DFT results

r²SCAN predicts that Mg-for-Si substitution at the (211) twin boundary in C11b WSi₂ (solute on the Si site 3.4 Å away from the interface plane, boundary area of 0.85 nm² per solute atom) (remark: not checked against measurements) has a solute segregation energy, referenced to a substitutional site in bulk WSi₂ (negative values favour segregation) of 0.38 eV.